DFT results

Crystal & Symmetry & System & Method & Remark & Result \\
\hline
monoclinic ZrO2 & P21/c & Sc on Zr's site next to a vacancy of O, charge +2, spin 1/2, on the O site with 3 Zr at a mean 2.09 Å, about C1 symmetry, nucleus: Zr with 7 O at 2.05 to 2.36 Å, 2.36 Å from the atom with the most spin & PBEsol on HSE06 geometries & - & ⁹¹Zr nuclear quadrupole coupling constant (NQCC) -34.8 MHz; atomic spin population (Voronoi partitioning) -0.007 electrons \\
ordered Hf0.5Zr0.5O2 & No. 7 & silicon-on-hafnium substitution next to a native oxygen interstitial, polar orthorhombic phase, Hf and Zr in alternate (001) planes, charge -1, spin 1/2, about C1 symmetry, nucleus: Zr with 8 O at 2.10 to 2.39 Å, 2.14 Å from the atom with the most spin & PBEsol on HSE06 geometries & this charge is never the stable one; the sign means little, as η is near 1 & ⁹¹Zr nuclear quadrupole coupling constant (NQCC) 36.7 MHz \\